{"formula": "loss of one H atom from adsorbed CH₃C(CH)CH₃ to the Ru(101̄5) surface, leaving CH₃C(C)CH₃* and H*", "xc": "optB88-vdW//rev-vdW-DF2", "remark": "the same calculation in rev-vdW-DF2 missed its lab check", "Ea from the adsorbed reactant [eV]": 0.30}
{"formula": "reaction Mo((CH3)3CN)Cl* → Mo((CH3)3CN)* + Cl* on Mo(110)", "xc": "RPBE//rev-vdW-DF2", "Ea from the adsorbed reactant [eV]": 0.41}